Computed values

HSE06 run on YMoN2I2 (space group P21/m) finished: computed energy gap = 1.09 eV